* Ni2SnCuIn2 [P-6m2]: TM (remark: doubtful: it includes the strain energy of another functional's geometry) formation energy 0.33 eV/atom
* BeHg3S4 [R3m]: evGW0@r2SCAN calculated smallest direct gap 0.884 eV
* monoclinic Lu₂TaNbO₈ [P2]: SevenNet-0 (machine-learned potential) (remark: doubtful: it relaxed to a cell whose proportions differ from the given one's by over 8%; without LO-TO splitting) highest zone-center phonon frequency 777 cm-1
* InAl3BSb5 [R3m]: PET-MAD-S 1.6 (machine-learned potential) elastic constant C44 25.56 GPa, Poisson's ratio (Hill average) 0.271, Vickers hardness (empirical estimate) 4.343 GPa, longitudinal speed of sound in a polycrystal 4.370 km/s, transverse speed of sound in a polycrystal 2.449 km/s, elastic Debye temperature 266.5 K
* hexagonal MnGa₂Al₆ [P6̄2c]: BEEF-vdW density of states within about 0.4 eV of the Fermi level 0.327 states/eV per atom
* monoclinic CsAgS₃ [C2/c], +2% (001) biaxial strain: GW (G0W0@PBEsol) calculated smallest direct gap 3.053 eV
* trigonal Al₉In₃N₂ [P3̄m1]: PET-MAD-S 1.6 (machine-learned potential) formation energy 0.03 eV/atom
* tetragonal WCr₂PtC [P4/mmm]: DFT (LDA) density of states within about 0.4 eV of the Fermi level 0.983 states/eV per atom, largest spin moment on one atom 0.961 μB